DFT results

Task: estimate the r2SCAN on HSE06 geometries result for a vanadium substitutional on Si paired with a C-on-Si antisite defect in 4H-SiC (4H polytype, charge -1, spin 1, on the quasi-cubic site of Si and the quasi-cubic site of Si, about C1 symmetry, nucleus: Si with 4 C at 1.88 to 1.92 Å, 3.03 Å from the atom with the most spin).
Answer: integrated spin magnetization in the atom's Voronoi volume 0.013 electrons

Q: What does HSE06 give for the Ti–F complex (TiHf–FO) in monoclinic HfO₂ (charge 0, spin 1/2, on the O site with 3 Hf at a mean 2.08 Å, about C1 symmetry, nucleus: Hf with 7 O at 2.05 to 2.26 Å, 3.57 Å from the atom with the most spin)?
A: The integrated spin magnetization in the atom's Voronoi volume is 0.001 electrons and the atomic d spin population ρ_d (PAW sphere) is 0.001 electrons.

Q: What does DD-PBE0 on HSE06 geometries give for the vacancy–W complex (VO–WHf) in ordered Hf₀.₅Zr₀.₅O₂ (Pc) (polar orthorhombic phase, Hf and Zr in alternate (001) planes, charge -1, spin 1/2, on the O site with 1 Hf and 2 Zr at a mean 2.11 Å, about C1 symmetry, nucleus: W with 5 O at 2.02 to 2.28 Å and 1 Zr at 2.81 Å, part of the defect and with the most spin) (remark: this charge is never the stable one; the ground state is unsure)?
A: The integrated spin magnetization in the atom's Voronoi volume is 0.813 electrons.

Task: estimate the DD-PBE0 on HSE06 geometries result for the Li–Zn complex (Liᵢ–Zn_{Si}) in Si (charge 0, spin 1/2, about C1 symmetry, nucleus: Si with 4 Si at 2.36 to 2.37 Å, 7.69 Å from the atom with the most spin) (remark: probably depends on the cell's size).
Answer: integrated spin magnetization in the atom's Voronoi volume 0.021 electrons